First-principles data

1. Ru-Cu-Al compound RuCu₃Al₄ (P4/mmm): DFT-r2SCAN density of states within about 0.2 eV of the Fermi level 0.244 states/eV per atom
2. In₂Au₄SbBi (Fmmm): HISS (remark: doubtful: it relaxed to a cell whose proportions differ from the given one's by over 8%) density of states within about 0.2 eV of the Fermi level 0.304 states/eV per atom